crystal  symmetry  case  method  remark  result
one Ta adatom on strained Rh(111) (ε_xx = ε_yy = +3%)  -  -  RPBE  the same calculation in r2SCAN+rVV10 missed its lab check on metal adatoms  atomic adsorption energy with respect to the isolated atom (negative means binding) -7.522 eV
AlN(0001) with 3/4 ML of F (1 ML = one per top-layer Al atom)  -  surface F atom (bonded to Al; level with the adsorbate-free surface's top heavy atom; one of 3 alike) beside intact adsorbed MeOH, areal coverage of 1.00 per square nanometer  r²SCAN on r²SCAN+rVV10 geometries  the slab has an unscreened polarization field; a bond of the surface opens  Bader charge on F in the ground state -0.86 e; Bader atomic charge q(F) in the core-hole final state, hole charge counted -0.01 e; range (max − min) of F 1s shifts over like atoms in the initial-state approximation 0.18 eV
alpha-quartz SiO2  #154  (Ga_{Si}–S_{O}) defect complex, minimum-energy configuration at every charge state  r2SCAN meta-GGA  not checked against measurements  defect relaxation volume for q = 0 22.0 Å3
a shorted capacitor of polar (Pca21) Hf0.5Zr0.5O2 (001) between W(110) electrodes  -  8 cation planes thick, ordered alloy, bcc W strained to fit the film, single domain, polarization counted from cubic fluorite, with Ge in place of all the outermost cations at its top interface, polarized toward the top interface  r²SCAN+rVV10  not checked against measurements; an interface reacted  zero-field OOP polarization of the mid-film geometry (ref. cubic fluorite) 52.7 μC/cm²; D (mid-film) 52.4 μC/cm²; out-of-plane strain ε_zz in the middle of the film (vs. bulk at the same in-plane lattice constants) 0.1 %
a-In–Ga–Zn–O with cation ratio In:Ga:Zn = 2:1:1  -  In atom (bonded to 6 O at 2.10 to 2.32 Å), non-defective cell, melt-quench realization 8  LAK on r²SCAN geometries  such values missed their lab check, which had only other elements; a learned potential made the glass  ¹¹⁵In quadrupolar coupling constant C_Q 53 MHz
the reaction Ru(chd)(CO)3* → Ru(cyclo[CH2CHCHCHCHCH])(CO)3* + H* on Ru/Si-terminated CsCl-type RuSi(110)  -  chd: 1,3-cyclohexadiene  optB88-vdW//rev-vdW-DF2  this method puts whole depositions too far uphill; an adsorbate's ring lies on the surface, and has nearly left its metal  energy change of the surface reaction, each species adsorbed on its own 0.16 eV
monoclinic HfO2  #14  (C_{O}–Mg_{Hf}) defect complex, charge -1, spin 1/2, on the O site with 3 Hf at a mean 2.08 Å, about C1 symmetry, nucleus: Hf with 6 O at 2.08 to 2.31 Å and 1 C at 2.21 Å, 2.21 Å from the atom with the most spin  DD-PBE0 on HSE06 geometries  this charge is never the stable one  integrated spin magnetization in the atom's Voronoi volume 0.017 electrons
amorphous In-Ga-Zn oxide (In:Ga:Zn = 2:1:3)  -  Zn atom (bonded to 4 O; 3.53 Å from the defect) (the lower in coupling of 2 such) at an O vacancy (charge 0; the missing O was bonded to 3 In; nearest metals In at 1.9 Å, In at 2.0 Å, In at 2.6 Å, Ga at 2.7 Å and Ga at 3.2 Å)  LAK on r²SCAN geometries  such values missed their lab check; a learned potential made the glass  zinc-67 quadrupolar coupling C_Q 25.6 MHz
HfO2/Ge(001) stack  -  O atom (bonded to 1 Ge at 1.75 Å and 1 Hf at 2.10 Å with an angle of 155°; 3.2 Å from the defect's centre; 0.6 Å into the amorphous HfO2 from the interface) at a Ge dangling bond (backed by three Ge) with added F (charge 0; 0.1 Å into the amorphous HfO2 from the interface) in a stack  PBEsol ΔSCF on HSE06 geometries  atoms' shifts narrowly missed their lab check; one small model of the interface; includes a wider rearrangement of the stack; atoms move off their sites  E_B(O 1s, with defect) − E_B(O 1s, same atom without defect) 0.41 eV; ΔE_B^initial(O 1s) vs. the same atom without the defect 0.91 eV; core-hole screening contribution to the O 1s shift with respect to the same atom in the absence of the defect -0.50 eV
clean Ru(0001) surface  -  band of the C-H stretch of CH2 bonded to C and three Ru (the higher in wavenumber of 2 such; one mode per cell) at the reacting site after the step ZnEt* → Zn* + Et* (earlier: ZnEt2 dissociates at its bond to Et), simulation cell of 1.0 nm²  r²SCAN+rVV10  the product may have lower forms  average length of the stretching bonds 1.151 Å; interatomic force constant along the bond axis, from the Cartesian Hessian 17.6 eV/Å²
V_Si near the Si3N4/Si(111) interface  -  3.7 Å deep on the Si side of interface 1, 4 Si bonds at the site  HSE06 hybrid DFT  one site in one model; the defect moves or rebonds away from this site; this method missed its lab check  vertical charge transition level above the Si VBM (charge 0 → -1) 1.10 eV; reorganisation energy released in charge state -1 after vertical charge transition from 0 0.19 eV; vertical charge transition level above the Si VBM (charge -1 → 0) 0.74 eV; reorganisation energy released in charge state 0 after vertical charge transition from -1 0.18 eV; configuration coordinate displacement ΔQ for the 0/-1 transition 2.1 amu^½ Å
inward diffusion of H at the Co/Si-terminated CoSi(100) surface  -  1.3 H atoms/nm², from its most stable site up to 2.15 Å deep to that 2.15 to 4.3 Å deep  RPBE on rescaled rev-vdW-DF2 geometries  not checked against measurements; not the effective barrier, as the route passes a lower minimum that would trap the atom  energy of the saddle point relative to the starting site, without zero-point energy 0.46 eV